First-principles data

With DFT-LDA, we obtain for ZrTa$_2$C$_3$ (#164) a near-Fermi-level density of states (DOS, window half-width ≈ 0.2 eV) of 0.288 states/eV per atom.